{"formula": "PtVS₃Te", "sg": "P3m1", "xc": "DFT-HSE06", "calculated energy gap [eV]": 0.0}
{"formula": "SnSiO4", "sg": "I-4", "case": "at 5 GPa", "xc": "optB88-vdW", "calculated energy gap [eV]": 2.6}
{"formula": "rutile SnO₂", "case": "at 4.5 GPa", "experiment": "SnO2 (P42/mnm): band gap 3.5 eV (n-type electrode)", "xc": "DFT-r2SCAN", "calculated energy gap [eV]": 2.0}
{"formula": "Cd₂I₃Cl₃", "sg": "C2", "xc": "sX-LDA", "calculated energy gap [eV]": 2.9}
{"formula": "Sn₃FeCo₂", "sg": "Cmmm", "xc": "HSE12s", "remark": "not the ground state", "calculated energy gap [eV]": 0.0}
{"formula": "ZrHfO₄", "sg": "Cmmm", "xc": "PBE0", "calculated energy gap [eV]": 6.0}
{"formula": "CuAuBaGe₂", "sg": "I4̄m2", "xc": "DFT-r2SCAN", "calculated energy gap [eV]": 0.0}
{"formula": "Ac₂Cs₂SeS₃", "sg": "Pm", "case": "ε = +1.6% along [100], all other strain components zero", "xc": "DD-RSH-CAM", "calculated energy gap [eV]": 4.3}